Computed values

N9Na2NiTi6 (C2/m, #12); r²SCAN; V/N: 10.6 Å^3/atom
CoMnSi3 (P-4c2, #116); r²SCAN; V/N: 11.8 Å^3/atom
CrGa6Ti11 (P-31m, #162); r²SCAN; V/N: 15.8 Å^3/atom
Mo2N4Ti (Pnnm, #58); r²SCAN; V/N: 10.5 Å^3/atom
BaBi4Lu2O18Sr4 (P21, #4); r²SCANh; V/N: 14.8 Å^3/atom
Ca3Co2LaN4Ni2 (Cmm2, #35); GGA-PBEsol; V/N: 14.7 Å^3/atom
Bi2SiTa3 (Cm, #8); r²SCAN+rVV10; V/N: 23.0 Å^3/atom
LaVP2 (P4/nmm); r²SCAN+rVV10; V/N: 21.3 Å^3/atom